Calculated properties

Task: estimate the r2SCAN+U result for Ca$_2$NiMnO$_6$ (P312) (evaluated at temperature T = 300 K).
Answer: median speed of heat-carrying phonons along the lowest-κ direction 2.6 km/s and median lifetime of heat-carrying phonons along the direction of lowest thermal conductivity 9.2 ps

Q: What does r2SCAN+U give for Mg31NiO32 (Pm-3m) (at 300 K)?
A: The median mean free path of heat carriers is 220 nm, the median group velocity v$_g$ of the heat carriers is 6.2 km/s and the κ-weighted median phonon relaxation time is 37 ps.